Simulation summary

Task: estimate the DFT-PBE result for zinc-blende CdS in F-43m (+0.75% biaxial strain in the (110) plane).
Answer: hole mass (harmonic mean over directions) 0.299 m_e
When unstrained CdS (phase not stated) is measured, the hole mass is 0.8 m_e (weighted average).

Task: estimate the DFT-PBEsol result for the scandium aluminum nitride ScAl5N6 in P3m1.
Answer: density 3.304 g/cm³, mean distance to the nearest neighbour 1.911 Å, lattice constant a 3.168 Å, lattice constant c 15.26 Å and mean distance from the Sc site to its 4 nearest neighbours 2.032 Å

Task: estimate the DFT-PBE result for ordered Mg0.5Zn0.5O in P3m1 (-1.5% equibiaxial strain in (0001)).
Answer: lattice constant a 3.250 Å, lattice constant c 5.285 Å, density 4.179 g/cm³, mean distance to the nearest neighbour 1.984 Å, shortest distance from O to its first shell of neighbours 1.970 Å and longest distance from O to its first shell of neighbours 2.002 Å

Q: What does DFT (LDA) give for GaAlNP in P3m1 (-2% equibiaxial strain in (0001))?
A: The strain normal to the (0001) plane is 1.387 %.

Q: What does DFT-PBE give for the yttrium scandium aluminum nitride YScAl2N4 in Pmm2 (-0.75% equibiaxial strain in (100))?
A: The longest distance from Al to its first shell of neighbours is 2.285 Å and the strain normal to the (100) plane is 0.306 %.

Q: What does DFT-PBEsol give for NaMgBO3 in C2/c (+1% axial strain along [100] at fixed cross-section)?
A: The electron effective mass is 0.46 m_e.

Q: What does DFT-PBEsol give for the zinc gallium aluminum oxide ZnGaAlO4 in Imma?
A: The elastic Debye temperature is 638.2 K.

Q: What does DFT-PBEsol give for PdCuSn8 intermetallic in C222?
A: The volume is 23 Å³/atom.